crystal  method  remark  result
a single Co adatom on Cu(110) under 3% of biaxial tension  transition-state theory on PBEsol with r²SCAN+rVV10's prefactor  not checked against measurements; the adatom is metastable, as it's lower once it enters or rearranges the surface  site-to-site jump frequency per path along the second-easiest direction at 25 °C 1e-14 s⁻¹; site-to-site jump frequency per path along the second-easiest direction at 100 °C 2.1e-09 s⁻¹; site-to-site jump frequency per path along the second-easiest direction at 250 °C 0.0025 s⁻¹; site-to-site jump frequency per path along the second-easiest direction at 400 °C 5.7 s⁻¹
single chlorine atom on the (110) face of aluminum  transition-state theory on r²SCAN+rVV10  this method missed its lab check on barriers  site-to-site jump frequency per path along the second-easiest direction at 25 °C 150000 s⁻¹; site-to-site jump frequency per path along the second-easiest direction at 100 °C 3.8e+06 s⁻¹; site-to-site jump frequency per path along the second-easiest direction at 250 °C 1.5e+08 s⁻¹; site-to-site jump frequency per path along the second-easiest direction at 400 °C 1.1e+09 s⁻¹
single Ir adatom on Ir(110)-(1×2), with missing rows  transition-state theory on PBEsol with r²SCAN+rVV10's prefactor  the same calculation in r2SCAN+rVV10 missed its lab check on barriers; the prefactor is assumed, and may be tenfold off  site-to-site jump frequency per path along the second-easiest direction at 100 °C 2.6e-10 s⁻¹; site-to-site jump frequency per path along the second-easiest direction at 250 °C 0.00044 s⁻¹; site-to-site jump frequency per path along the second-easiest direction at 400 °C 1.2 s⁻¹
single platinum atom on the (110) face of rhodium  transition-state theory on r²SCAN+rVV10 with PBEsol's prefactor  this method missed its lab check on barriers; the slab's magnetism may be an artefact  site-to-site jump frequency per path along the second-easiest direction at 25 °C 1.7e-15 s⁻¹; site-to-site jump frequency per path along the second-easiest direction at 100 °C 4.6e-10 s⁻¹; site-to-site jump frequency per path along the second-easiest direction at 250 °C 0.00071 s⁻¹; site-to-site jump frequency per path along the second-easiest direction at 400 °C 1.9 s⁻¹
isolated Co adatom on 2 ML of pseudomorphic Mo on Ru(0001)  transition-state theory on PBEsol with r²SCAN+rVV10's prefactor  not checked against measurements; functionals disagree on its spin; the added element's arrangement is assumed  site-to-site jump frequency per path along the second-easiest direction at 25 °C 24000 s⁻¹; site-to-site jump frequency per path along the second-easiest direction at 100 °C 970000 s⁻¹; site-to-site jump frequency per path along the second-easiest direction at 250 °C 6.4e+07 s⁻¹; site-to-site jump frequency per path along the second-easiest direction at 400 °C 6.6e+08 s⁻¹